First-principles data

With PBEsol, for the best-conducting or the mean polarisation, we obtain for Ti3SiN2 (P6_3/mmc) (wavelength: 633, thickness: 10) (remark: above a zero of ε1 at 0.37 eV that is too damped to count) a lowest plasmon energy for the most conductive or the average polarisation of 15.68 eV.

With r2SCAN+rVV10, we obtain for TlInTe (P2_1/c) a D_calc of 7.90 g/cm³, an E_hull (compound itself excluded from the hull) of 24 meV atom⁻¹, a cohesion energy of 2.80 eV atom⁻¹ and a density of states at the Fermi level of 0.02 per eV per atom.

Calculations on VSiO3 (R-3) with r2SCAN+U yield a formation energy per atom of -2.7 eV atom⁻¹.

Calculations on NaSrAs (P-62m) with DFT (r2SCAN) yield a lattice thermal conductivity along the a axis at 300 K from the Boltzmann transport equation with r2SCAN of 2.30 W m⁻¹ K⁻¹, a κ_lat,b (300 K, BTE, r2SCAN) of 2.30 W m⁻¹ K⁻¹, a lattice thermal conductivity κ_L in the c direction at 300 K from the phonon BTE with the r2SCAN functional of 3.06 W m⁻¹ K⁻¹, a r2SCAN BTE mean free path Λ_50 at 50% thermal conductivity accumulation at 300 K of 19.0 nm, a lattice contribution to the thermal conductivity at 300 K (directional average, single isotope per element, r2SCAN + BTE) of 2.56 W m⁻¹ K⁻¹ and a Γ_4ph/Γ_total of heat-carrying phonons at 300 K (r2SCAN, BTE) of 9.6 %.